When the reaction Ni(CO)4 → Ni(CO)3* + CO (neutral ligand's displacement) on low-cristobalite SiO₂(101) with 4.9 single silanol groups per square nanometre (1.63 nm² supercell) is calculated with r²SCAN+rVV10, the q_Bader of the reacting O atom at the TS is -1.45 e, the q_Bader of the reacting Ni atom at the TS is 0.60 e and the q_Bader of the reacting C atom at the TS is 1.17 e.